Computed values

| formula | space group | case | functional | result |
|---|---|---|---|---|
| MnCoNi | P3m1 | - | MACE-MPA-0 (machine-learned potential) | shear modulus (Hill average) 81.92 GPa; Young's modulus (Hill average) 208.1 GPa; elastic constant C11 270.5 GPa; elastic constant C12 94.09 GPa; elastic constant C13 79.04 GPa; elastic constant C33 313.9 GPa |
| GaAlO3 | R3m | (11-20) surface, 7.7 Å film | MACE-MPA-0 (machine-learned potential) | surface energy 1.3 J/m2 |
| GaAl4As5 (010) | Cm | film 8.0 angstroms in thickness | r2SCAN | ionization energy 5.6 eV |
| B2 AgSc | Pm-3m | (110) surface, 12.0 Å film | PBEsol | density of states within about 0.2 eV of the Fermi level 0.960 states/eV per atom |